Computed values

Crystal, Symmetry, Case, Functional, Remark, Barrier for holes from GaAs by HSE06 [eV], Limiting barrier from GaAs by HSE06 [eV]
cubic KBaBiWO6 (1 0 0), F-43m, against: GaAs, "band alignment (HSE06, as a correction to r²SCAN+rVV10)", about 1.9 eV more on a face of like energy; a learned potential puts a cut that couldn't be used 0.07 J/m² lower; the crystal distorts in a learned potential, -1.29, -1.29